Computed values

According to DFT (PBEsol), the (110) surface of CaZnIn4 (Cmcm) (8.6 Å film) has a work function of 3.69 eV.

According to DFT (PBEsol), tetragonal SrPdZnGe2(1 0 0) (I-4m2, no. 119) (6.4 Å thick film) has a work function of 3.88 eV.

According to GAM, tetragonal CeTiGe(1 0 0) (P4/nmm, no. 129) (8.0 Å thick film) (remark: doubtful) has a work function of 2.90 eV.

At the MS-PBEl level, a (001)-cut slab of ZrIr2Si (≈10-Å-thick layer with the outermost Ir substituted by Ru, indices in the ordered crystal's lattice basis) shows a work function of 3.42 eV.

According to mBEEF, the (110) surface of MgNi2Al (Fm-3m) (4.1 Å film) has a work function of 4.00 eV.

According to DFT (PBEsol), a (100) film of Mo2RuNi (about 8 Å thick ({110} on the underlying tetragonal axes)) has a work function of 4.55 eV.

At the DFT-LDA level, the (10-11) surface of Cu2HfP2 (P-3m1) (8.6 Å film) shows a work function of 5.46 eV.

According to AM05, orthorhombic CaMgIn(0 0 1) (Pnma, no. 62) (8.7 Å thick film) has a work function of 2.42 eV.

According to r2SCAN meta-GGA, rhombohedral Y4PdAg2Ga(10-10) (R-3m, no. 166) (4.3 Å thick film) has a work function of 3.09 eV.

According to r2SCAN meta-GGA, tetragonal Nb5Mo3(1 1 0) (P4/mmm, no. 123) (6.8 Å thick film) has a work function of 4.58 eV.

At the r2SCAN meta-GGA level, hexagonal Ag3Cu(10-10) (P63/mmc, no. 194) (9.7 Å thick film) shows a work function of 4.36 eV.

At the DFT (PBEsol) level, the (100) surface of Y2Pt6Si (C2/m) (9.3 Å film) shows a work function of 4.23 eV.